DFT results

| formula | symmetry | functional | remark | result |
|---|---|---|---|---|
| cubic antiperovskite Ca3SnO | - | DFT-r2SCAN | with most of the surface rearranged | elongation of the equilibrium crystal habit 1; Wulff shape flatness 1; relative area of the most exposed facet family in the Wulff construction 51 %; average surface energy γ_avg of the Wulff particle 0.98 J m-2; formation energy ΔEf for a 5 nm crystallite -1.638 eV per atom; sphericity of the equilibrium crystal shape 0.96 |
| ordered ScIn0.75Ga0.25 | P4/mmm, tetragonal | DFT-r2SCAN | - | elongation of the equilibrium crystal habit 1.18; Wulff shape flatness 1; average surface energy γ_avg of the Wulff particle 1.13 J m-2; formation energy ΔEf for a 5 nm crystallite -0.374 eV per atom; sphericity of the equilibrium crystal shape 0.91 |
| ordered In0.5GaAl0.5O3 | C2/c, monoclinic | DFT-r2SCAN | - | elongation of the equilibrium crystal habit 1.047; Wulff shape flatness 1.12; relative area of the most exposed facet family in the Wulff construction 28 %; average surface energy γ_avg of the Wulff particle 1.18 J m-2; formation energy ΔEf for a 5 nm crystallite -2.189 eV per atom; sphericity of the equilibrium crystal shape 0.92 |
| LiY12Co6 | Im-3, cubic | DFT-r2SCAN | - | elongation of the equilibrium crystal habit 1; Wulff shape flatness 1; average surface energy γ_avg of the Wulff particle 1.08 J m-2; formation energy ΔEf for a 5 nm crystallite 0.171 eV per atom; sphericity of the equilibrium crystal shape 0.96 |
| HgBiAs | Aem2 | r²SCAN+rVV10 | - | elongation of the equilibrium crystal habit 1.16; Wulff shape flatness 1.014; relative area of the most exposed facet family in the Wulff construction 20 %; average surface energy γ_avg of the Wulff particle 0.51 J m-2; formation energy ΔEf for a 5 nm crystallite 0.112 eV per atom; sphericity of the equilibrium crystal shape 0.94 |
| SrHf(AsO4)2 | C2/m, monoclinic | DFT-r2SCAN | - | elongation of the equilibrium crystal habit 1.13; Wulff shape flatness 1.52; relative area of the most exposed facet family in the Wulff construction 55 %; average surface energy γ_avg of the Wulff particle 0.71 J m-2; formation energy ΔEf for a 5 nm crystallite -2.298 eV per atom; sphericity of the equilibrium crystal shape 0.828 |
| Hf6C | P-31m | DFT-r2SCAN | - | elongation of the equilibrium crystal habit 1.18; Wulff shape flatness 1; relative area of the most exposed facet family in the Wulff construction 41 %; average surface energy γ_avg of the Wulff particle 1.99 J m-2; formation energy ΔEf for a 5 nm crystallite 0.036 eV per atom; sphericity of the equilibrium crystal shape 0.95 |
| KLiZnP2O7 | P2_1/c, monoclinic | DFT-r2SCAN | - | elongation of the equilibrium crystal habit 1.37; Wulff shape flatness 1.15; relative area of the most exposed facet family in the Wulff construction 34 %; average surface energy γ_avg of the Wulff particle 0.542 J m-2; formation energy ΔEf for a 5 nm crystallite -2.333 eV per atom |
| SrCa2O3 | P-3m1, trigonal | DFT-r2SCAN | - | elongation of the equilibrium crystal habit 1; Wulff shape flatness 1; relative area of the most exposed facet family in the Wulff construction 100 %; average surface energy γ_avg of the Wulff particle 0.69 J m-2; formation energy ΔEf for a 5 nm crystallite -3.017 eV per atom; sphericity of the equilibrium crystal shape 0.81 |
| YHf2N3 | P-3m1, trigonal | DFT-r2SCAN | - | elongation of the equilibrium crystal habit 1; Wulff shape flatness 1.01; relative area of the most exposed facet family in the Wulff construction 94 %; average surface energy γ_avg of the Wulff particle 1.557 J m-2; formation energy ΔEf for a 5 nm crystallite -1.766 eV per atom; sphericity of the equilibrium crystal shape 0.82 |
| Pt3B2 | R-3c | DFT-r2SCAN | - | elongation of the equilibrium crystal habit 1; Wulff shape flatness 1.108; average surface energy γ_avg of the Wulff particle 1.45 J m-2; formation energy ΔEf for a 5 nm crystallite -0.105 eV per atom; sphericity of the equilibrium crystal shape 0.94 |
| Mn13Ge2 | P-1, triclinic | DFT-r2SCAN | - | elongation of the equilibrium crystal habit 1.11; Wulff shape flatness 1.02; relative area of the most exposed facet family in the Wulff construction 15 %; average surface energy γ_avg of the Wulff particle 1.445 J m-2; formation energy ΔEf for a 5 nm crystallite 0.133 eV per atom |